Cl:Si0.5Ge0.5(100)-2×1 with one terminal Cl on each of the two atoms of every dimer, recoil ejection of Cl from the surface, kick along the outward normal to the Cl atom, which has 1 Cl-Ge bond to the surface and is outermost, 1.22 nm² cell at 0 K; r2SCAN molecular dynamics (remark: not checked against measurements); min. recoil energy required for ejection: 3.93 eV; threshold recoil energy divided by the unrelaxed removal energy: 1.11
Ru(0001), with a quarter layer of O in hcp hollows (2×2), MoO2Cl2 adsorbed, 1.01 nm² cell; r2SCAN+rVV10 (remark: not checked against measurements); non-dissociative adsorption energy (negative if bound): -2.50 eV
CNC* → CN* + C* on Ni(111); r2SCAN+rVV10//rev-vdW-DF2 (remark: not checked against measurements); reaction energy with each species adsorbed separately: -0.66 eV
coincidence interface of Al(111) with Al2-terminated α-Al2O3(0001), matched at 3:1 surface cells, rotated by 30°, Al2O3 strained by 2.8% and 2.8%; DFT (r2SCAN) (remark: an idealized interface; the interface's composition is only metastable); lowest formation energy of an interfacial Al vacancy (against bulk Al): 0.70 eV; lowest formation energy of an interfacial Al interstitial (against bulk Al): 2.37 eV
Sn-substituted Pbcn HfO2 (6.25% of cation sites) containing uncompensated O-site vacancies on 3.12% of O sites, stress-free, one quasi-random Hf30Sn2O62 cell; HSE06 on r2SCAN+rVV10 geometries (remark: not checked against measurements); highest occupied level relative to that of the polar Pca2_1 phase, aligned at the anions: -0.24 eV; CBM relative to the polar Pca21 phase's CBM, anion-aligned: 0.43 eV
α-aluminium oxide (space group R-3c, No. 167), Si on the Al site, charge -1, C3 symmetry, atom: the defect's Si, with 3 O as neighbours; PBEsol at r2SCAN's lattice; ω_E (stiffest axis, all other atoms clamped): 533 cm^-1
parallel-stacked bilayer GaSe halfway between the AbbA BccB and AbbA CaaC stackings, sites lettered from the bottom, anions in capitals, in an applied vertical field D/ε0, positive upward, atoms held fixed; r2SCAN+rVV10 (remark: not checked against measurements); energy relative to AbbA BccB stacking at -2 V/nm: 13.96 meV per unit cell; energy relative to AbbA BccB stacking at -1 V/nm: 13.86 meV per unit cell; energy relative to AbbA BccB stacking at -0.4 V/nm: 13.80 meV per unit cell; energy relative to AbbA BccB stacking at 0 V/nm: 13.75 meV per unit cell; energy relative to AbbA BccB stacking at 0.4 V/nm: 13.71 meV per unit cell; energy relative to AbbA BccB stacking at 1 V/nm: 13.63 meV per unit cell
dissociation of adsorbed AlClI3 into adsorbed AlClI2 and I on the Al/Ni-terminated NiAl(110) surface; harmonic transition-state theory on RPBE//rev-vdW-DF2 (remark: a pose with a barely broken bond is lower; the saddle has no imaginary mode on a rigid slab); common logarithm of the rate constant of the back reaction in s⁻¹ per site, at 300 °C and unit coverages: 10.1